Calculated properties

Experimentally, Co2Al5 (P63/mmc) has a = 7.672, c = 7.609 Å (Co2Al5 type, hP28). Co2Al5 (P63/mmc, hexagonal) was studied in r2SCAN, where its unit cell dimension a equals 7.605 angstrom and its unit-cell edge length c equals 7.513 angstrom.

ScLaBiFeO6 (R3, rhombohedral) was studied in PBEsol (remark: not the ground state), where its unit cell dimension a equals 5.652 angstrom and its unit-cell edge length c equals 13.83 angstrom.